First-principles data

| formula | space group | system | functional | remark | result |
|---|---|---|---|---|---|
| W | #229 | under uniaxial strain perpendicular to (100), in-plane lattice parameters fixed | r²SCAN | - | true tensile stress at 1.2% strain 6.55 GPa; true tensile stress at 3% strain 15.3 GPa; true tensile stress at 6% strain 27.2 GPa; true tensile stress at 9% strain 36.5 GPa; true tensile stress at 12% strain 43.4 GPa; true tensile stress at 15% strain 47.8 GPa |
| AlRu | #221 | stretched along [111], otherwise unconstrained | PBEsol | past the first instability in r2SCAN | true tensile stress at 30% strain 23.7 GPa |
| Si | Fd-3m | in tension along [211], other stresses relaxed | RPBE | - | true tensile stress at 15% strain 17.6 GPa; true tensile stress at 17.5% strain 18.7 GPa; true tensile stress at 20% strain 19.1 GPa; true tensile stress at 22.5% strain 18.8 GPa; true tensile stress at 25% strain 17.1 GPa |
| O2Si | #152 | α-quartz phase, tensile loading in the [0001] direction, remaining stresses relaxed to zero | RPBE | - | true tensile stress at 12.5% strain 15.1 GPa; true tensile stress at 15% strain 19.0 GPa; true tensile stress at 17.5% strain 23.2 GPa; true tensile stress at 20% strain 27.5 GPa; true tensile stress at 22.5% strain 32.1 GPa; true tensile stress at 25% strain 36.9 GPa |
| CoSi2 | #225 | cubic fluorite, constant equitriaxial tension of 2 GPa plus stretching along [100], other σ components relaxed, Δσ and Δε taken from the equitriaxial state | PBEsol | - | true tensile stress at 1% strain 1.32 GPa; true tensile stress at 2.5% strain 3.09 GPa; true tensile stress at 5% strain 5.77 GPa; true tensile stress at 7.5% strain 8.29 GPa; true tensile stress at 10% strain 10.7 GPa; true tensile stress at 12.5% strain 12.9 GPa |
| MoS2 | #194 | 2H, uniaxial tensile stress along [2-1-10] | rev-vdW-DF2 | the structure may change to another form before the highest stress | true tensile stress at 18.8% strain 16.5 GPa; true tensile stress at 19.1% strain 16.4 GPa; true tensile stress at 19.4% strain 16.4 GPa; true tensile stress at 19.7% strain 16.6 GPa; true tensile stress at 20% strain 16.5 GPa; true tensile stress at 20.8% strain 16.4 GPa |
| GaN | #186 | WZ, uniaxial strain ⊥ (11-20), laterally clamped | RPBE | - | true tensile stress at 18% strain 31.3 GPa; true tensile stress at 21% strain 32.3 GPa; true tensile stress at 24% strain 32.5 GPa; true tensile stress at 27% strain 32.0 GPa; true tensile stress at 30% strain 30.9 GPa |
| Ir | #225 | stretched along [111], otherwise unconstrained | PBEsol | past the first instability in r2SCAN | true tensile stress at 10% strain 45.6 GPa; true tensile stress at 12.5% strain 49.8 GPa; true tensile stress at 15% strain 51.6 GPa; true tensile stress at 17.5% strain 52.1 GPa; true tensile stress at 20% strain 51.6 GPa; true tensile stress at 22.5% strain 50.1 GPa |
| AsGa | #216 | ordered Si-for-Ga substitution (1 per 8 Ga sites), charge-neutral Ga7SiAs8 cell with F-43m symmetry, under [111] uniaxial tensile stress, remaining stresses zero | RPBE | - | true tensile stress at 1% strain 0.59 GPa; true tensile stress at 2.5% strain 1.82 GPa; true tensile stress at 5% strain 3.85 GPa; true tensile stress at 7.5% strain 5.67 GPa; true tensile stress at 10% strain 7.18 GPa; true tensile stress at 12.5% strain 8.27 GPa |
| O3SrTi | #221 | cubic perovskite structure, in tension along [110], other stresses relaxed | r²SCAN | in r2SCAN the structure is unstable, or nearly so, even before it's strained; run without spin, though a magnetic state lies lower at the highest stress | true tensile stress at 1% strain 2.97 GPa; true tensile stress at 2.5% strain 7.20 GPa; true tensile stress at 5% strain 13.8 GPa; true tensile stress at 7.5% strain 19.8 GPa; true tensile stress at 10% strain 25.3 GPa; true tensile stress at 12.5% strain 30.3 GPa |
| Mo | #229 | stretched along [111], otherwise unconstrained | r²SCAN | past the first instability in r2SCAN | true tensile stress at 22.5% strain 31.8 GPa; true tensile stress at 25% strain 32.2 GPa; true tensile stress at 27.5% strain 31.4 GPa |
| Rh | #225 | uniaxial tension along [100] superimposed on a constant hydrostatic tensile stress of 2 GPa, other stress components relaxed, stress and strain relative to the hydrostatic state | r²SCAN | run without spin, though a magnetic state lies lower at the highest stress; past the first instability in r2SCAN | true tensile stress at 27.5% strain 34.9 GPa; true tensile stress at 30% strain 35.0 GPa; true tensile stress at 32.5% strain 34.7 GPa; true tensile stress at 35% strain 34.3 GPa |
| NbN | Fm-3m | in tension along [100], other stresses relaxed | PBEsol | in r2SCAN the structure is unstable, or nearly so, even before it's strained | true tensile stress at 1% strain 6.45 GPa; true tensile stress at 2.5% strain 14.2 GPa; true tensile stress at 5% strain 23.3 GPa; true tensile stress at 7.5% strain 28.3 GPa; true tensile stress at 10% strain 31.1 GPa; true tensile stress at 12.5% strain 31.9 GPa |
| CaF2 | #225 | cubic fluorite phase, [100] tensile loading, zero lateral and shear stresses | PBEsol | past the first instability in r2SCAN | true tensile stress at 42.5% strain 39.0 GPa; true tensile stress at 45% strain 39.5 GPa; true tensile stress at 47.5% strain 39.8 GPa; true tensile stress at 50% strain 40.0 GPa; true tensile stress at 52.5% strain 39.9 GPa; true tensile stress at 55% strain 39.8 GPa |
| Ge | #227 | [100] tensile test at a constant confining pressure of 8 GPa, other stresses relaxed, stress and strain measured from the hydrostatically compressed state | RPBE | - | true tensile stress at 15% strain 14.1 GPa; true tensile stress at 17.5% strain 15.5 GPa; true tensile stress at 20% strain 16.7 GPa |
| NTi | #225 | uniaxial tension along [111] superimposed on a constant hydrostatic tensile stress of 2 GPa, other stress components relaxed, stress and strain relative to the hydrostatic state | PBEsol | past the first instability in r2SCAN | true tensile stress at 15% strain 58.0 GPa; true tensile stress at 17.5% strain 65.9 GPa; true tensile stress at 20% strain 73.2 GPa; true tensile stress at 22.5% strain 79.8 GPa; true tensile stress at 25% strain 85.7 GPa; true tensile stress at 27.5% strain 91.0 GPa |
| C | #227 | stretched along [100], otherwise unconstrained | r²SCAN | - | true tensile stress at 1% strain 10.8 GPa; true tensile stress at 2.5% strain 26.7 GPa; true tensile stress at 5% strain 52.1 GPa; true tensile stress at 7.5% strain 76.0 GPa; true tensile stress at 10% strain 98.2 GPa; true tensile stress at 12.5% strain 118.7 GPa |
| Cu | #225 | stretched along [110], otherwise unconstrained | PBEsol | - | true tensile stress at 1% strain 1.49 GPa; true tensile stress at 2.5% strain 3.28 GPa; true tensile stress at 5% strain 5.16 GPa; true tensile stress at 6.2% strain 5.52 GPa; true tensile stress at 7.5% strain 5.66 GPa; true tensile stress at 8.8% strain 5.51 GPa |
| WSi2 | I4/mmm | C11b structure, in uniaxial strain normal to (001), lateral lattice held | PBEsol | - | true tensile stress at 1.2% strain 6.39 GPa; true tensile stress at 3% strain 14.6 GPa; true tensile stress at 6% strain 24.9 GPa; true tensile stress at 9% strain 32.1 GPa |
| Al2Au | #225 | cubic fluorite phase, [100] tensile loading, zero lateral and shear stresses | PBEsol | past the first instability in r2SCAN | true tensile stress at 17.5% strain 11.8 GPa; true tensile stress at 20% strain 13.6 GPa; true tensile stress at 22.5% strain 15.2 GPa; true tensile stress at 25% strain 16.6 GPa; true tensile stress at 27.5% strain 17.9 GPa; true tensile stress at 30% strain 19.1 GPa |
| InSb | #216 | stretched along [100], otherwise unconstrained | RPBE | - | true tensile stress at 1% strain 0.35 GPa; true tensile stress at 2.5% strain 0.88 GPa; true tensile stress at 5% strain 1.81 GPa; true tensile stress at 7.5% strain 2.76 GPa; true tensile stress at 10% strain 3.69 GPa; true tensile stress at 12.5% strain 4.57 GPa |
| Al | #225 | under uniaxial strain perpendicular to (111), in-plane lattice parameters fixed | r²SCAN | past the first instability in r2SCAN | true tensile stress at 18% strain 12.5 GPa; true tensile stress at 21% strain 12.7 GPa; true tensile stress at 24% strain 12.7 GPa; true tensile stress at 27% strain 12.4 GPa |
| Pd | #225 | stretched along [110], otherwise unconstrained | RPBE | - | true tensile stress at 10.6% strain 3.48 GPa; true tensile stress at 11.2% strain 3.36 GPa; true tensile stress at 12.5% strain 2.99 GPa |
| Au | #225 | stretched along [110], otherwise unconstrained | r²SCAN | so low a stress is rough, and there may be a later peak | true tensile stress at 7.5% strain 0.83 GPa |